According to r2SCAN+rVV10, antipolar orthorhombic (Pbca) Hf0.5Zr0.5O2 where Si occupies 3.12% of the cation sites and uncompensated vacancies occupy 1.56% of the O sites (cell and ions relaxed to zero stress, single Zr16Hf15SiO63 SQS cell) has a V/N_cation of 32.98 Å^3.
According to r2SCAN+rVV10, lanthanum-doped Hf0.5Zr0.5O2 in the polar Pca2_1 phase, La on 6.25% of cation sites with compensating V_O on 1.56% of O sites ((111) film, biaxial strain ε = -3%, one quasi-random cation arrangement in a Hf15Zr15La2O63 cell) has a V/N_cation of 33.23 Å^3, a ⟨δ_polar⟩ of the anions from fluorite sites of 0.273 Å and a (σ_xx + σ_yy)/2 with z along the plane normal, tensile positive of -11.7 GPa.
At the r2SCAN+rVV10 level, polar orthorhombic Hf0.5Zr0.5O2 (space group Pca2₁) ((111) film, biaxial strain ε = 0%, one quasi-random cation arrangement in a Hf16Zr16O64 cell) shows a V/N_cation of 33.50 Å^3, a ⟨δ_polar⟩ of the anions from fluorite sites of 0.287 Å and a (σ_xx + σ_yy)/2 with z along the plane normal, tensile positive of 0.0 GPa.
According to r2SCAN+rVV10, polar orthorhombic (space group No. 29, Pca2_1) ZrO2 containing V on 12.5% of cation sites and compensating cation-site vacancies on 3.12% of cation sites (fully relaxed, one Zr27V4O64 SQS, uniform shift-across (SA) switching path through Pbcm, O passing through the cation planes) has an average volume per cation in the transition-state structure of 32.55 Å^3 and a calculated energy gap (at the transition state) of 1.92 eV.